First-principles data

## triclinic C$_{11}$H$_8$BrN$_3$O (space group P$\bar{1}$)
RS-DDH results
theoretical electronic band gap: 4.49 eV

## monoclinic In$_4$HgTe$_3$ (space group P2/c)
DFT-LDA results
theoretical electronic band gap: 0.00 eV

## trigonal AlGeP (space group P3m1)
OFR2 results
theoretical electronic band gap: 0.86 eV

## tetragonal AgPd$_5$AlGa (space group I4mm)
DFT (r2SCAN) results
theoretical electronic band gap: 0.00 eV